DFT results

(301) A-site-ordered perovskite Sn4Cu3SrO12 surface / r2SCAN (remark: may be polar) / γ_surf: 1.50 J m-2
(10-14) rhombohedral Sc2PTe surface (R-3m) / r2SCAN+rVV10 / γ_surf: 0.78 J m-2